Calculated properties

compound; space group; theory; result
L12 SnPd3; -; HSE12s; computed E_gap 0.00 eV
Zn2Ni3Fe3C2; #69; r²SCAN; cell volume per atom 10.8 Å³/atom